Computed values

compound  system  theory  remark  result
isolated neutral Re–Au diatomic system  collision treated classically, repulsive wall only, lowest state found, as a function of relative translational energy  scalar-relativistic Hartree-Fock  not checked against measurements  momentum-transfer cross section (at 100 eV) 5.66 Å²; momentum-transfer cross section (at 300 eV) 3.73 Å²; momentum-transfer cross section (at 1000 eV) 2.24 Å²; momentum-transfer cross section (at 3000 eV) 1.32 Å²
Zr(OiPr)4 adsorbed on α-cristobalite SiO2(101) with 4.9 single silanols per nm²  coverage 0.61 per nm², intact  r²SCAN+rVV10  at best metastable, as a reacted form is lower in r2SCAN+rVV10  deformation energy of the surface 0.24 eV; deformation energy of the adsorbate 0.43 eV; interaction energy of the deformed adsorbate and surface -2.33 eV; nonlocal dispersion term of the adsorption energy -0.76 eV
one Li adatom on free-standing monolayer 1H-MoS2 with a 21.8° pentagon-heptagon tilt boundary containing S-S bonds  -  rev-vdW-DF2 on r²SCAN+rVV10 geometries  the same calculation in r2SCAN+rVV10 missed its lab check  binding energy (at its deepest site, against the free atom, positive if bound) 2.78 eV; energy relative to the free atom (at the transition state for passing through) -1.88 eV; energy relative to an adatom on the pristine sheet (at its deepest site) -1.06 eV; energy relative to an adatom on the pristine sheet (at the transition state for passing through) -0.15 eV
reaction Ru(Me-amd)(CO)* → Ru(CO)* + Me-amd* on Ru/Si-terminated CsCl-type RuSi(110)  Me-amd: N,N'-dimethylacetamidinate  harmonic transition-state theory on r²SCAN+rVV10//rev-vdW-DF2  the same calculation in rev-vdW-DF2 missed its lab check on barriers  log10 of the forward rate constant in s⁻¹ (200 °C) 2.8; log10 of the forward rate constant in s⁻¹ (300 °C) 4.5; log10 of the forward rate constant in s⁻¹ (400 °C) 5.7; log10 of the backward rate constant in s⁻¹ (300 °C, per site at unit coverages) 10.3
gaseous SnMe(OH)3  name: trihydroxo(methyl)tin  ωB97M-V//ωB97X-D3(BJ)  -  O 2p share of the orbital emptied by vertical ionization 67 %; C 2p share of the orbital emptied by vertical ionization 25 %; root-mean-square radius of the orbital emptied by vertical ionization 2.1 Å
SiF2(ads) → SiF(ads) + F(ads) on the Ir(111) surface  -  RPBE//rev-vdW-DF2  not checked against measurements  reaction energy (each species adsorbed separately) 1.25 eV
bixbyite diindium trioxide  substitutional Be on the In site (Be_In), In site type: 6 × O at mean 2.19 Å, spin polarization 2 μB at q = +1 and 1 μB at q = 0  HSE  the same atoms are lower as another defect; such energies were too low in their lab check  vertical emission energy if radiative (electron capture at charge +1) 0.63 eV
Σ7 (321)[-111] symmetric tilt grain boundary in bcc Nb  -  GGA-PBEsol  the same calculation in r2SCAN missed its lab check  grain boundary energy 1.081 J/m²
a 5-layer stack of MoSe2 in AbA CaC AbA CaC AbA stacking  sites lettered from the bottom, anions in capitals  rev-vdW-DF2  not checked against measurements  lattice constant (fixed at the lone layer's) 3.294 Å; interlayer binding energy (per interface) 22.59 meV/Å²; electrostatic potential step (vacuum above minus below) 0.0 mV; out-of-plane 2D polarization (positive upward) 0.000 pC/m
amorphous Ga-Zn oxide (Ga:Zn = 2:1)  Zn atom (neighbours O at 1.91, 1.93, 2.02 and 2.04 Å; nearest metal Ga at 3.05 Å; 4.2 Å from the defect) at an O vacancy holding one H (charge 0; as H on metal; the missing O was bonded to 3 Ga; nearest metals Ga at 1.5 Å, Ga at 2.0 Å, Ga at 2.7 Å, Zn at 2.8 Å and Zn at 3.4 Å)  HSE06 on r²SCAN geometries  a learned potential made the glass; this form is never the stable one in HSE06  net s spin on the atom (in its PAW sphere) 0.004 electrons; net p spin on the atom (in its PAW sphere) 0.002 electrons; net d spin on the atom (in its PAW sphere) 0.001 electrons
adlayer of acac on Ni/Si-terminated NiSi(010) (axes b < a < c)  1.73 nm² cell, acac: acetylacetonate  optB88-vdW//rev-vdW-DF2  not checked against measurements  mean formation energy per adsorbate (0.6 per nm², against CH4(g), H2O(g) and H2(g)) 2.37 eV; mean formation energy per adsorbate (1.2 per nm², against CH4(g), H2O(g) and H2(g)) 2.39 eV; mean formation energy per adsorbate (1.7 per nm², against CH4(g), H2O(g) and H2(g)) 2.47 eV; mean formation energy per adsorbate (2.3 per nm², against CH4(g), H2O(g) and H2(g)) 2.56 eV; mean formation energy per adsorbate (2.9 per nm², against CH4(g), H2O(g) and H2(g)) 2.99 eV; mean formation energy per adsorbate (3.5 per nm², against CH4(g), H2O(g) and H2(g)) 3.33 eV
monolayer of GeS isostructural with SnS  εxx = εyy = +4%, geometry optimized from a polar structure  r²SCAN  not checked against measurements  valence band maximum relative to the vacuum above -5.417 eV; conduction band minimum relative to the vacuum above -3.173 eV